Computed values

Within one-shot HSE06 on r2SCAN+rVV10 orbitals and geometries, a substrate-free HfO2 film 12 cation layers thick, cut parallel to the (110) plane of the tetragonal P42/nmc crystal (Miller indices referred to a 3.6 × 3.6 × 5.2 Å cell, clean surface) (remark: not checked against measurements; it may have no barrier to the lower form; only metastable; the k-mesh can miss a band edge) is found to have an average bulk-based EA of the two surfaces of 2.33 eV.
the bond-breaking step MoO2F2* → MoO2F* + F* on silicon-precovered molybdenum (110), 10.7 Si nm⁻² (lateral cell area: 1.12 nm²) was studied in harmonic transition-state theory on optB88-vdW//rev-vdW-DF2 (remark: the same calculation in rev-vdW-DF2 missed its lab check on clean surfaces' barriers; no saddle, as the path falls straight to the products; may be too fast, as any rise to the separated fragments isn't counted), where its log10 of the reactive sticking coefficient at 300 °C equals 0.0.
a single F adatom on bare rutile TiO2(110) was studied in r2SCAN+rVV10 (remark: may depend on the cell and k-mesh; depends on the slab's thickness), where its closest Ti separation at the diffusion saddle point (lowest-barrier hop) equals 2.11 Å, its transition-state height above the clean surface's topmost atom, for the lowest-barrier hop equals 0.30 Å, its Bader charge at the saddle point of the lowest-barrier hop equals -0.71 e and its absolute Hirshfeld spin moment of the adatom at the saddle point of the easiest hop equals 0.01 μ_B.
Within DFT-PBEsol, an isolated Sn adatom at a close-packed step edge of V(110) (remark: the same calculation in r2SCAN+rVV10 missed its lab check on metal adatoms) is found to have an Ead at the lower side of the step edge (isolated-atom reference, negative = stable) of -5.317 eV.
Within r2SCAN ΔSCF, Sr at the Ga position in hexagonal GaN (charge -1, atom: N with 3 Ga at 1.88 Å and 1 Sr at 2.33 Å, 2.3 Å from the defect) (remark: such values missed their lab check) is found to have a change in nitrogen 1s binding energy from its perfect-crystal value of -1.43 eV, an initial-state contribution to the N 1s core-level shift relative to the perfect crystal of -1.55 eV and a screening contribution to the N 1s binding-energy shift with respect to the pristine crystal of 0.12 eV.
Within DFT-PBEsol, Cl randomly substituted for Si in RhSi (space group Pnma, #62) (12% of Si sites, equivalent to 6.0 per 100 total lattice sites) (remark: a cell changed shape, which a film might not allow) is found to have a DOS at EF of 0.32 states/(eV atom).
An In atom (neighbours O at 2.07, 2.09, 2.11, 2.14 and 2.15 Å; nearest metal In at 2.96 Å; 2.2 Å from the defect) at an O vacancy (charge +2; the missing O was bonded to 4 In; nearest metals In at 2.2 Å, In at 2.5 Å, In at 2.5 Å, In at 2.6 Å and In at 3.1 Å) in amorphous oxide with a metal composition of In:Ga:Zn = 4:1:1 was studied in DFT (r2SCAN) (remark: not checked against measurements; a learned potential made the glass; without the cell's charged background, about 0.2 eV higher per unit of positive charge; with the core hole its sign may differ), where its initial-state In 1s binding energy relative to the average for indium in the defect-free film equals 0.49 eV and its In 1s binding energy shift in the initial-state approximation, relative to the same atom without the defect equals 0.66 eV.
The band of the symmetric C-H stretch of CH3 bonded to Al (4 modes per cell) at the reacting site after the step O-SiMe3* + Al2Me6 → O-Al2Me5* + SiMe4 (earlier: SiMe3(NMe2) binds at O-H and loses NMe2 as HNMe2) on α-cristobalite SiO2(101) with a single-silanol density of 4.9 nm⁻² (A_cell = 1.6 nm²) was studied in DFT-PBEsol (remark: such values missed their lab check in r2SCAN+rVV10; the product may have lower forms), where its harmonic vibrational frequency (intensity-weighted average) equals 2916 cm-1.
Within DFT (r2SCAN), Mo on Al's site in wurtzite AlN (space group P63mc) (net spin 4 μB at charge -1 and 5 μB at charge -2) is found to have a mass-weighted displacement ΔQ between charge states -1 and -2 of 3.50 amu^½ Å and a ΔR_max between charge states -1 and -2 of 0.31 Å.
Within harmonic transition-state theory on RPBE//rev-vdW-DF2, the bond-breaking step CH3CH2I* → CH3CHI* + H* on chlorine-precovered iridium (111), 7.8 Cl nm⁻² (lateral cell area: 1.03 nm²) (remark: the barrier may be too high, as the path starts above the reactants' lowest state; the layer rearranges into a higher form than its reference, and a lower one may exist; the search may have missed a lower arrangement of the layer) is found to have a common logarithm of the rate constant of the back reaction in s⁻¹ per site, at 300 °C and unit coverages of 7.3 and a log10(reaction probability per collision from the gas) at 300 °C, site blocking by the layer ignored of -29.6.
Within ωB97M-V/C-PCM//B3LYP-D4, the Si–Si bond-breaking reaction of OH⁻ with SiH3-SiH3, a cluster model for silicon, in water (1 additional explicit water molecule(s), etchant 1 mol/L, associative pathway) (remark: this method missed its lab check; the change with temperature is unreliable; with so few waters the barrier may be far off) is found to have a per-bond log10 TST rate (rate in s⁻¹) for 1 M etchant at T = 80 °C of 7.5.
The Y-Mg pair (Y_Al–Mg_Al) in alpha-Al2O3 (charge 0, spin 1/2, about C1 symmetry, nucleus: Al with 6 O at 1.85 to 1.98 Å, 1.87 Å from the atom with the most spin) was studied in hybrid DFT (HSE06) (remark: the isotropic part lacks core polarization), where its a_iso(²⁷Al) equals -15.9 MHz and its ²⁷Al dipolar hyperfine coupling b (A∥ = a_iso + 2b) equals 0.84 MHz.
Within DFT (r2SCAN), an O atom (bonded to 2 Ga and 1 Zn; 2.99 Å from the defect) at interstitial H (charge -1; as a hydroxyl; nearest metals Zn at 2.5 Å, Zn at 2.5 Å, Zn at 3.3 Å, Zn at 3.4 Å and Zn at 3.6 Å) in amorphous GaZnO_x (Ga/Zn = 1/5) (remark: such values missed their lab check; a learned potential made the glass; it may ionize in a larger cell; metals trap two of the electrons, and in HSE06 such forms are almost never as stable as charge +1) is found to have a nuclear quadrupole coupling constant C_Q of ¹⁷O of 5.64 MHz and a ηQ of 0.56.
a free-standing (001) film of 6 cation layers cut from monoclinic (P21/c) Hf0.5Zr0.5O2 (Hf and Zr in alternate planes, 2×1 cell, bare, doped with 2 N for O and 1 O vacancy per 53 Å² cell, dopants in the second cation layer at the face with the lower vacuum level before doping) was studied in one-shot HSE06 on r2SCAN+rVV10 orbitals and geometries (remark: the same calculation in r2SCAN+rVV10 missed its lab check; the doped film is only metastable with the dopants in the middle), where its seg. energy w.r.t. film centre (negative = favourable) equals -0.028 eV per N.
Si (Fd-3m) with Be on 1.56% of the Si sites (7.7×10²⁰ cm⁻³) (periodic array of neutral dopants, at the undoped r2SCAN lattice, no spin-orbit coupling) was studied in DFT (r2SCAN) (remark: the same calculation in HSE06 missed its lab check), where its hole conductivity effective mass equals 0.407 m₀ and its Drude plasma frequency equals 2.29 eV.
the cleavage of the Si–O bond by aqueous OH⁻ in the SiF3-OSi(OH)3 cluster model of SiO2 (1 further explicit water, etchant at 1 mol/L, a second alternative to the lowest path found, associative path) was studied in PBE0-D3(BJ)/SMD//B3LYP-D4 (remark: this method missed its lab check; with so few waters the barrier may be far off), where its ΔG‡(25 °C, largest rise from reactants or any earlier minimum) equals 93.6 kJ/mol.
Within G0W0@ωB97X-D3(BJ)//ωB97X-D3(BJ), gaseous SiCl3(iPr-amd) (name: trichloro(N,N'-diisopropylacetamidinato)silane) is found to have a negative of the energy of occupied level 19 relative to vacuum, counted from the highest, degenerate levels grouped of 16.4 eV, a negative of the energy of occupied level 20 relative to vacuum, counted from the highest, degenerate levels grouped of 16.6 eV, a negative of the energy of occupied level 21 relative to vacuum, counted from the highest, degenerate levels grouped of 17.7 eV, a negative of the energy of occupied level 22 relative to vacuum, counted from the highest, degenerate levels grouped of 18.8 eV and a negative of the energy of occupied level 23 relative to vacuum, counted from the highest, degenerate levels grouped of 19.5 eV.
Within PBEsol ΔSCF on r2SCAN geometries, Zr on Ga's site next to interstitial H in beta-Ga2O3 (space group C2/m) (charge 0, on the Ga site with 6 O at 1.94 to 2.07 Å, atom: O with 2 Ga at 1.86 Å and 1 Zr at 2.07 Å, 2.1 Å from the defect) (remark: such values missed their lab check) is found to have a ΔEB(O 1s) relative to the same site in the perfect lattice of 0.19 eV and a ΔEB(O 1s) relative to the perfect-crystal O site average of 0.30 eV.
Li in an interstitial position in ZnInGaO4 (space group R3m, #160) (ordered cell, defect charge +1) was studied in r2SCAN + T-matrix (remark: not checked against measurements; the defect's scattering is probably a little low; a charged defect's resonance can depend on the cell's size; the real, disordered material conducts heat much less well), where its lowest resonant phonon-scattering frequency, sharp or broad, from the scattering phase shifts equals 4.1 THz.
Within harmonic transition-state theory on rev-vdW-DF2, the reaction CH3CH2OH* → CH3CHOH* + H* on Ru(0001) precovered with 2.9 tmm per nm² (1.02 nm² cell, tmm: trimethylenemethane) (remark: this method missed its lab check on clean surfaces' barriers) is found to have a base-10 logarithm of the forward reaction rate constant in s⁻¹ at 200 °C of -1.7, a base-10 logarithm of the forward reaction rate constant in s⁻¹ at 300 °C of 0.4, a base-10 logarithm of the forward reaction rate constant in s⁻¹ at 400 °C of 1.9, a common logarithm of the rate constant of the back reaction in s⁻¹ per site, at 300 °C and unit coverages of 5.8 and a log10(reaction probability per collision from the gas) at 300 °C, site blocking by the layer ignored of -12.6.
Within r2SCAN+rVV10//rev-vdW-DF2, the reaction Rh(acac)(cod)* → Rh(acac)* + cod* on Rh(111) precovered with 5.1 O per nm² (1.57 nm² cell, acac: acetylacetonate, cod: 1,5-cyclooctadiene) (remark: the same calculation in rev-vdW-DF2 missed its lab check on clean surfaces' barriers; the barrier may be far too high, as the path may not begin at the reactant's lowest pose; the clean surface's value is doubtful; only an estimate, as no saddle converged; the slab's lower magnetic state isn't used; it binds differently on the clean surface) is found to have a transition-state destabilization relative to the clean surface, both energies referenced to the gas (positive = less stable) of 1.28 eV.
Within r2SCAN-D4//ωB97X-D3(BJ), the reactant complex of the gas-phase oxidative addition RuCl2(CO)2 + H2O → RuH(OH)Cl2(CO)2 (singlet) (remark: not checked against measurements) is found to have a 298 K enthalpy referenced to the isolated reactants of -105.3 kJ/mol.
An In atom (bonded to 5 O; to 6 O without the defect; 2.68 Å from the defect) at an O vacancy (charge +2; the missing O was bonded to 2 In and 2 Zn; nearest metals Zn at 2.2 Å, In at 2.5 Å, Zn at 2.6 Å, In at 2.7 Å and Zn at 3.6 Å) in amorphous In-Ga-Zn oxide (In:Ga:Zn = 3:1:1) was studied in HSE06 on r2SCAN geometries (remark: such values missed their lab check, which had only other elements; a learned potential made the glass), where its ¹¹⁵In C_Q equals 180 MHz.
[In(C3H4N2)2(OH)(H2O)3]²⁺ dissolved in water (octahedral, singlet, ligand bound by 2 ring N, protonated at ring N ×2; ligand, in any protonation state: pyrazole) was studied in B3LYP-D4/C-PCM with no outer waters, where its shortest bond length from In to the ligand's ring N equals 2.209 Å, its longest bond length from In to the ligand's ring N equals 2.231 Å, its bond distance between indium and the hydroxyl oxygen equals 2.067 Å, its shortest In–O(aqua) bond length equals 2.274 Å and its max. indium–water bond length r(In–Ow) equals 2.303 Å.